Calculated properties

According to DD-PBE0 on HSE06 geometries, the complex formed by As on a lattice site and Pt on a lattice site in diamond cubic Si (charge -1, spin 1, about C3v symmetry, nucleus: Si with 1 Pt at 2.31 Å and 3 Si at 2.33 to 2.36 Å, 2.31 Å from the atom with the most spin, mean of 3 alike) (remark: the ground state is unsure; sensitive to the k-mesh; rough, as it's sensitive to the k-mesh; the isotropic part lacks core polarization) has an isotropic ²⁹Si hyperfine coupling a of -48.3 MHz and an axial ²⁹Si hyperfine coupling b (A∥ = a + 2b) of -9.15 MHz.